Calculated properties

Calculations on the aqueous equilibrium [Hf(HPO4)(OH)4(H2O)]²⁻ + H3PO4 ⇌ [Hf(HPO4)(H2PO4)(OH)3(H2O)]²⁻ + H2O (ligand, in any protonation state: phosphate) with LC-ωPBE-D3(BJ)/SMD//B3LYP-D4 with no outer waters (remark: not checked against measurements, and ωB97M-V/SMD's mean absolute error on binding constants is 9.3 log units) yield a log10 equilibrium constant (25 °C) of 15.1. Calculations on the Mn_Ge defect in tetragonal germanium(IV) oxide (charge 0, spin 3/2, about D2h symmetry, nucleus: O with 3 Ge at 1.87 to 1.91 Å, 3.45 Å from the atom with the most spin, mean of 4 alike) with r2SCAN on HSE06 geometries (remark: in a test radical the isotropic part was over 25% off the all-electron value) yield a ¹⁷O isotropic hyperfine coupling constant of -1.62 MHz and a uniaxial hyperfine constant b of the oxygen-17 nucleus (A∥ = a + 2b) of -0.36 MHz. Calculations on the reaction IrCl3* → IrCl2* + Cl* on Si-terminated IrSi(011) (axes b < a < c) precovered with 8.3 I per nm² (1.57 nm² cell) with optB88-vdW//rev-vdW-DF2 (remark: the same calculation in rev-vdW-DF2 missed its lab check on clean surfaces' barriers; the layer rearranges into a higher form than its reference, and a lower one may exist; any barrier to entering the layer is left out; only an estimate, as no saddle converged) yield a transition-state energy referenced to the vapour-phase reactant of -2.09 eV. With LAK + Landauer transport, we obtain for the (42-61) twin interface in WC-type TaN (remark: the same calculation in r2SCAN missed its lab check on pure metals' clean boundaries; sensitive to the cell, as the crystal has few channels) an AR of 165 fΩ m², a mean reflection coefficient for electrons of 82.5 % and a Landauer conductance per unit area of 0.005007 ×10¹⁵ S/m².